Computed values

ordered GaP0.25As0.5Sb0.25 (I-4, No. 82)
functional: PBEsol
atomic volume: 23.3 Å^3/atom

NbMo2 (Fd-3m, No. 227)
functional: OFR2
atomic volume: 16.9 Å^3/atom

SnSi2O6 (C222, No. 21)
functional: rigid-ion Morse (force field)
atomic volume: 16.8 Å^3/atom

Ag8In (I4/mmm, No. 139)
functional: PET-OMat-S (machine-learned potential)
atomic volume: 18.3 Å^3/atom

MgCu2SnSe4 (Pmn21, No. 31)
functional: PBEsol
atomic volume: 23.6 Å^3/atom

RbPtO6I (P312, No. 149)
functional: r²SCAN
atomic volume: 16.6 Å^3/atom

Sc3PdSn2 (P4/mmm, No. 123)
functional: SevenNet-l3i5 (machine-learned potential)
atomic volume: 21.5 Å^3/atom

Pd5PtGe3 (Amm2, No. 38)
functional: PET-OMat-S (machine-learned potential)
atomic volume: 15.6 Å^3/atom

Sc2RhPd (P4/mmm)
functional: r²SCAN
atomic volume: 17.2 Å^3/atom

Ir2CuNi (Pmm2, No. 25)
functional: PBEsol
atomic volume: 12.7 Å^3/atom

PdCuSn (I4/mmm, No. 139)
functional: PET-MAD-S 1.6 (machine-learned potential)
atomic volume: 16.8 Å^3/atom

ZrSnO4 (C2/c, No. 15)
functional: PBEsol
atomic volume: 11.4 Å^3/atom

ordered Cs0.5Rb0.5KLu2P2O (Amm2, No. 38)
functional: MACE-MPA-0 (machine-learned potential)
atomic volume: 25.9 Å^3/atom

Y2Hf2Ir3 (R-3m, No. 166)
functional: r²SCAN
atomic volume: 20.9 Å^3/atom

Sc4AsSe4 (I4/m, No. 87)
functional: vdW-DF-cx
atomic volume: 22.1 Å^3/atom

Nb3CN2 (Immm)
functional: r²SCAN
atomic volume: 11.0 Å^3/atom

Cd3Hg9S10Se2 (Pm, No. 6)
functional: PBEsol
atomic volume: 25.9 Å^3/atom

Sn2SiTe2SeS (Cm, No. 8)
functional: PET-OMat-S (machine-learned potential)
atomic volume: 36.1 Å^3/atom

ordered In0.5Ga0.5S (I4/mcm, No. 140)
functional: optB88-vdW
atomic volume: 23.6 Å^3/atom

Sr2TaO4 (I4/mmm, No. 139)
functional: r²SCAN
atomic volume: 14.5 Å^3/atom

PtNb2Te6 (C2/m)
functional: r2SCAN+rVV10
atomic volume: 27.3 Å^3/atom

ordered Mo0.75W0.25Se2 (Imm2, No. 44)
functional: rVV10
atomic volume: 21.3 Å^3/atom

Pd3Au3Cu2 (Immm, No. 71)
functional: PBEsol
atomic volume: 14.6 Å^3/atom

BiSF (P3m1, No. 156)
functional: HSE06+D3
remark: doubtful: it relaxed to a cell whose proportions differ from the given one's by over 8%
atomic volume: 21.4 Å^3/atom

ScTiNi4Ga2 (Amm2, No. 38)
functional: PBEsol
atomic volume: 13.4 Å^3/atom

Mn4CoCu7Al4 (P-43m, No. 215)
functional: PBEsol
atomic volume: 12.3 Å^3/atom

ordered Ge0.75Si0.25 (P21/m, No. 11)
functional: PBEsol
atomic volume: 22.0 Å^3/atom

SrSiV2O8 (P-3, No. 147)
functional: LDA+U
atomic volume: 12.1 Å^3/atom

PtSnWS6 (C2, No. 5)
functional: r2SCAN+rVV10
atomic volume: 21.3 Å^3/atom

TiNb2Mo3 (Amm2, No. 38)
functional: PBEsol
atomic volume: 16.0 Å^3/atom

NbNiGe (Pnma, No. 62)
functional: PET-MAD-S 1.6 (machine-learned potential)
atomic volume: 14.2 Å^3/atom

cadmium metastannate (CdSnO3) (R-3c, No. 167)
functional: PBEsol+U
atomic volume: 12.4 Å^3/atom